First-principles data

monolayer puckered SnS (free-standing) containing Si_Sn | HSE06 (remark: the defect holds the carrier little better than the perfect sheet does; the same atoms are lower as another defect; one charge is never the lowest in HSE06 (negative U); an unsure charge correction; such values missed their lab check) | transition level above valence band (-1/-2) 2.22 eV | transition level below conduction band (-1/-2) 0.02 eV | transition level relative to the vacuum level (-1/-2) -3.00 eV
amorphous In-Zn oxide (In:Zn = 1:2), Zn atom (with a share of the trapped electrons; neighbours O at 1.89, 2.05 and 2.07 Å; nearest metal In at 2.46 Å; 3.06 Å from the defect) at an O vacancy holding one H (charge -1; as H on metal; the missing O was bonded to 3 Zn; nearest metals Zn at 1.7 Å, Zn at 1.7 Å, Zn at 2.8 Å, Zn at 3.1 Å and In at 3.1 Å) | r2SCAN (remark: a learned potential made the glass; it may ionize in a larger cell; metals trap two of the electrons, and in HSE06 such forms are almost never as stable as charge +1; includes a lasting rearrangement of the glass) | gain of s electrons in the atom's sphere (relative to the same atom without the defect) 0.10
amorphous phase of In-Ga-Zn-O with 2:3:1 cation stoichiometry, O atom (bonded to 2 In and 1 Ga; 2.92 Å from the defect) at an O vacancy (charge 0; the missing O was bonded to 1 In, 2 Ga and 1 Zn; nearest metals In at 1.6 Å, Ga at 1.7 Å, Ga at 2.3 Å, Zn at 2.8 Å and Ga at 3.4 Å) | r2SCAN (remark: such values missed their lab check; a learned potential made the glass) | quadrupole coupling C_Q of ¹⁷O 4.29 MHz | field-gradient asymmetry η 0.74
In-Zn-O in the amorphous phase (In:Zn at. ratio 1:1), In atom (bonded to 6 O; 3.49 Å from the defect) at an O vacancy holding one H (charge +1; as H on metal; the missing O was bonded to 1 In and 3 Zn; nearest metals In at 1.8 Å, Zn at 2.1 Å, Zn at 2.3 Å, Zn at 3.1 Å and Zn at 3.3 Å) | r2SCAN (remark: such values missed their lab check, which had only other elements; a learned potential made the glass; includes a lasting rearrangement of the glass) | quadrupole coupling C_Q of ¹¹⁵In 162 MHz | field-gradient asymmetry η 0.22
RhCl(PF3) + HBr → RhHBrCl(PF3) (gas phase, oxidative addition) | ωB97X-D3(BJ) | Hirshfeld charge on the Rh in the product 0.33 e
perovskite CaTiO3 with 2 Ca replaced by Na and 2 Ti by Nb in a supercell of 8 formula units, SG P1, 1 SQS cell, unstressed, pc axes a ≤ b ≤ c | PBEsol on r²SCAN+rVV10 geometries (remark: this method missed its lab check) | optical permittivity along a 6.04 | optical permittivity along b 5.99 | optical permittivity along c 5.81
In-Ga-O in the amorphous phase (In:Ga at. ratio 3:1), O atom (bonded to 3 In and 1 Ga at 2.02 to 2.60 Å), non-defective cell, melt-quench realization 7 | HSE06 on r²SCAN geometries (remark: such values missed their lab check; a learned potential made the glass) | quadrupole coupling C_Q of ¹⁷O 3.62 MHz
unsupported 6-cation-layer slab model of the rutile (P42/mnm) TiO2 (110) surface, 2×1 cell, bare, 2 In on Ti sites and 1 O vacancy per 38 Å² cell, dopants in the outermost cation layer | r²SCAN+rVV10 (remark: not checked against measurements) | mean change on doping in the bond vectors of cation layer 1 (counted from the face near the dopants) 0.97 Å | mean change on doping in the bond vectors of cation layer 2 (counted from the face near the dopants) 0.11 Å | mean change on doping in the bond vectors of cation layer 3 (counted from the face near the dopants) 0.03 Å | mean change on doping in the bond vectors of cation layer 4 (counted from the face near the dopants) 0.01 Å | mean change on doping in the bond vectors of cation layer 5 (counted from the face near the dopants) 0.01 Å | mean change on doping in the bond vectors of cation layer 6 (counted from the face near the dopants) 0.00 Å
SnF4(001), reaction Sn* + 4 F* + 2 Si(CH3)3(OCH3)(g) → Sn vacancy + SnF2(OCH3)2(g) + 2 SiF(CH3)3(g) at a top Sn atom (originally bonded to 6 F), 1.65 nm² cell | HSE06-D3(BJ)//r²SCAN+rVV10 (remark: r2SCAN+rVV10 missed its lab check on which materials etch) | overall reaction energy per atom removed 3.46 eV
bare W(110), F atom (bonded to 2 W of the surface; one of 3 alike) of the adsorbed product of the step WF4* → WF3* + F* (earlier: WF6 dissociates at its bond to F, then the fragment gives F to the face), coverage 0.88 per nm² | r²SCAN on r²SCAN+rVV10 geometries (remark: the product may have lower forms) | Bader charge of F (ground state) -0.71 e | Bader charge of F (with the core hole, counting its charge) -0.05 e | adsorbate's gain of Bader electrons with the core hole (which overstates the charge transfer) 0.42 | range of the initial-state F 1s shifts over the like atoms (highest less lowest) 0.25 eV
ZnO, Ni replacing Zn, charge 0, spin 1, about Cs symmetry, nucleus: O with 4 Zn at 1.97 to 1.98 Å, 4.95 Å from the atom with the most spin | r²SCAN on HSE06 geometries (remark: in a test radical the isotropic part was over 25% off the all-electron value) | isotropic ¹⁷O hyperfine coupling a -1.07 MHz | axial ¹⁷O hyperfine coupling b (A∥ = a + 2b) -0.28 MHz
Al2SiO5/GaN(0001), Al atom (bonded to 5 O at 1.75 to 1.96 Å; bonded to the added O; 2.8 Å into the amorphous Al2SiO5 from the interface at the Ga face (0001) of GaN) at a Ga dangling bond (backed by three N) with added OH (charge 0; 0.2 Å into the amorphous Al2SiO5 from the interface at the Ga face (0001) of GaN) in a stack | r²SCAN ΔSCF on HSE06 geometries (remark: atoms' shifts narrowly missed their lab check; one small model of the interface; the frozen core made Al's shifts 12% off in test molecules) | core-level Al 2p binding-energy shift (relative to the same atom without the defect) 0.38 eV
Ag (Fm-3m, #225), vacancy-mediated migration of W, replacing silver, with a silver-site vacancy as its partner | optB86b-vdW on r²SCAN geometries | magnetic moment of W (in the lowest state) 1.14 μB
Pd2Si (P-62m, #189), vacancy-mediated migration of Hf, replacing palladium, with a palladium-site vacancy as its partner | r2SCAN (remark: not checked against measurements; activation energies built on it missed their lab check) | migration barrier (within the (001) plane) 1.32 eV | upper bound on the migration barrier (in all three dimensions) 1.96 eV | top of the highest hop in which the guest moves (above the lowest guest-vacancy pair) 1.32 eV
amorphous phase of In-Ga-Zn-O with 3:1:1 cation stoichiometry, O atom (bonded to 1 In, 1 Ga and 1 Zn at 1.83 to 2.08 Å), non-defective cell, melt-quench realization 8 | r2SCAN (remark: such values missed their lab check; a learned potential made the glass) | quadrupole coupling C_Q of ¹⁷O 4.75 MHz | field-gradient asymmetry η 0.39
α-In2Se3-structured Ga2Te3 single layer, relaxation started from the polar configuration with the tetrahedral metal site below the octahedral one | r2SCAN (remark: not checked against measurements; the polar form is unstable; another form is lower than the polar one) | lattice constant 4.115 Å | thickness between its outer atomic planes 6.88 Å | height of the middle anion above the metals' mean 0.415 Å | out-of-plane 2D polarization (positive upward) -7.62 pC/m | electrostatic potential step (vacuum above minus below) -0.861 V